α-quartz SiO₂ (P3₂21), Irᵢ center, charge +1, spin 1, about C2 symmetry, nucleus: O with 2 Si at 1.62 to 1.64 Å, 2.58 Å from the atom with the most spin, mean of 2 alike
functional: PBEsol on HSE06 geometries
¹⁷O hyperfine coupling (Axx + Ayy + Azz)/3: -30.2 MHz
oxygen-17 anisotropic hyperfine constant b, defined by A∥ = a + 2b: -4.39 MHz
¹⁷O quadrupole coupling constant: -4.98 MHz
spin-up minus spin-down electron count in the atom's Voronoi cell: 0.069 electrons

gaseous CH2Ph, name: benzyl radical
functional: binary-encounter-Bethe (BEB) theory on Hartree-Fock orbitals with an ωB97M-V threshold
remark: not checked against measurements
electron-impact ionisation rate coefficient for Maxwellian electrons at kT = 2 eV: 6.4e-16 m³/s
electron-impact ionisation rate coefficient for Maxwellian electrons at kT = 3 eV: 3.9e-15 m³/s
electron-impact ionisation rate coefficient for Maxwellian electrons at kT = 5 eV: 2.1e-14 m³/s
electron-impact ionisation rate coefficient for Maxwellian electrons at kT = 10 eV: 1e-13 m³/s

amorphous InGaZnO4, In atom (bonded to 5 O; 3.91 Å from the defect) at an O vacancy (charge +2; the missing O was bonded to 1 Ga and 2 Zn; nearest metals Zn at 2.6 Å, Zn at 2.8 Å, Zn at 2.9 Å, Ga at 2.9 Å and Ga at 3.5 Å)
functional: HSE06 on r²SCAN geometries
remark: such values missed their lab check, which had only other elements; a learned potential made the glass; the sign means little, as η is near 1
C_Q (e²qQ/h) of ¹¹⁵In: -267 MHz

cubic InP (F4̄3m), under [111] uniaxial compressive stress
functional: r²SCAN
volumetric strain (expansion positive) under 23.1% compressive strain: -12.1 %
volumetric strain (expansion positive) under 24% compressive strain: -12.6 %
volumetric strain (expansion positive) under 26% compressive strain: -13.6 %

reaction 1/2 [ScBr3]2(g) + 3 [AlI3]2(g) + 6 H2(g) → Al3Sc(s) + 3 AlBrI2(g) + 12 HI(g)
functional: optB88-vdW//rev-vdW-DF2
remark: this method missed its lab check, putting depositions too far uphill
E_elec(products) − E_elec(reactants): 15.30 eV
ΔG_rxn (200 °C, each gas at 1 bar): 10.73 eV
ΔG_rxn (300 °C, each gas at 1 bar): 9.89 eV
ΔG_rxn (400 °C, each gas at 1 bar): 9.07 eV

cubic ZnSe (F4̄3m), mercury replacing zinc at the intrinsic stacking fault on the (111) plane, q = 0
functional: r²SCAN
remark: not checked against measurements
ΔE_seg (site adjacent to the fault plane, nearest position, negative = segregation favored): -0.012 eV
change in fault energy per 1% of sites, estimated for a dilute random solid solution: 0.0 mJ/m²

slab of Si(111) whose top-layer atoms are each capped with one H, etch step (*Si)GeCl3 → *SiCl + GeCl2(g) (GeCl2 leaving), in-plane cell area of 1.15 nm²
functional: r²SCAN+rVV10
remark: this method missed its lab check on barriers
E_act: 1.18 eV
reverse activation energy relative to the adsorbed products: 0.74 eV

orthorhombic HfSi (Pnma), off-center Cl_Hf
functional: PBEsol + defect scattering theory
remark: not checked against measurements; only the initial slope, as a whole at.% may add far less; spin-orbit coupling would change it
isotropic average of the dilute-limit defect resistivity per at.%: 80.5 μΩ cm per at.%

slab model of the orthorhombic Pca21 Hf₀.₅Zr₀.₅O₂ (001) surface (free-standing, 2 cation layers), spontaneous polarization along c, Hf/Zr/Hf/Zr plane sequence, 2 H₂O/26 Å² adsorbed on each face, 1 H⁺/26 Å² shifted from the + face to the − face
functional: r²SCAN+rVV10
remark: the same calculation in HSE06 missed its lab check; sensitive to the arrangement of H; the k-mesh can miss a band edge
bulk-referenced IP on the positive side of the polarization: 6.07 eV
bulk-referenced ionization potential of the negatively polarized surface: 6.24 eV

gaseous CoS2⁺, quintet, rearranged, cation of: cobalt disulfide
functional: r²SCAN-D4//ωB97X-D3(BJ)
remark: the triplet is spin-contaminated, so the true gap may differ much; a ground state's spin is unsure
ΔE(quintet → triplet) excluding zero-point energy: 0.13 eV

Ge (Fd-3m) with Pb on 3.12% of the Ge sites (1.4×10²¹ cm⁻³), periodic array of neutral dopants, at the undoped r2SCAN lattice, no spin-orbit coupling, conduction band edge taken at L
functional: HSE06 on r²SCAN geometries
remark: not checked against measurements
doping-induced energy shift of the bottom level of the split CB edge manifold: -0.007 eV
spectral weight of the lowest CBM-derived level: 72 %
shift of the second-lowest split CBM level upon doping: 0.047 eV
spectral weight (split conduction band edge, 2nd-lowest level): 24 %

clean (110) surface of tungsten, reaction C2H5S* → C2H5* + S* at a full inhibitor layer of diethyl sulfide (bound by Et2S → C2H5S* + C2H5*; 2.7 per nm²), supercell area of 1.48 nm²
functional: transition-state theory on r²SCAN+rVV10
remark: this method missed its lab check on layers' densities and losses
kB T² d ln k_fwd/dT at 250 °C: 0.20 eV
log10(A/s⁻¹) for the forward reaction at 250 °C: 13.2
common logarithm of the forward-reaction rate coefficient in s⁻¹ at 250 °C: 11.3
log10 of the gross forward rate per site in s⁻¹ at 250 °C, not corrected for the reverse reaction: 11.3

hexagonal Ru (P6₃/mmc), Oᵢ center, lowest-energy site, O coordinated by 4 Ru, relative to gas-phase O₂
functional: RPBE on rescaled r²SCAN geometries
remark: the same calculation in r2SCAN missed its lab check on heats of solution
heat of solution without zero-point correction: 1.56 eV
ZPE-corrected solution energy (ZPE from r2SCAN): 1.64 eV

β-Si3N4 (P63/m), Rh on Si's site, net spin 3 μB at charge -2 and 2 μB at charge -3, in a metastable form at charge -3
functional: DD-r²SCAN
remark: one charge is never the lowest (negative U); from an extrapolated curve; such barriers missed their lab check, and real ones can be far lower
classical barrier for electron capture at charge state -2 (configuration-coordinate diagram): 0.16 eV

amorphous TiO₂ with 4.1×10¹⁴ OH/cm², reaction Mo(CO)6 → Mo(CO)5* + CO, supercell area of 1.46 nm²
functional: r²SCAN+rVV10
remark: one patch of a glass that a learned potential made
length of the new Mo-O bond in the product: 2.28 Å

reaction SiHF₃ + H₂O₂ → H₂O + SiF₃(OH) in aqueous solution, undissociated solutes at 1 mol L⁻¹ in pure water, no explicit solvent molecules
functional: r²SCAN-D4/SMD//B3LYP-D4
remark: checked against only a few measurements
reaction free energy at 25 °C: -442.3 kJ mol⁻¹